First-principles data

r2SCAN meta-GGA gives a (100)-oriented V$_{3}$Co surface (space group Pm$\bar{3}$n, No. 223) (terminated by half a plane of V, with V$_{2}$Co beneath) a surface energy of 3.25 J/m2. r2SCAN+rVV10 gives the (10-1) surface of Sr2AlGeP (space group P21/m) (ending in Ge over Sr) a surface energy of 0.73 J/m2. r2SCAN meta-GGA predicts that a (0001)-oriented CaGaGe surface (space group P6$_{3}$/mmc, No. 194) (terminated by half a plane of Ca, with Ge beneath) has a surface energy of 0.96 J/m2. In experiments on InAs (F-43m), the surface energy is 0.43 J/m² (single crystal, (110) face, indentation). r2SCAN+rVV10 gives a (10$\bar{1}$0)-oriented wurtzite indium monoarsenide surface (InAs-terminated, with InAs beneath) a surface energy of 0.61 J/m2.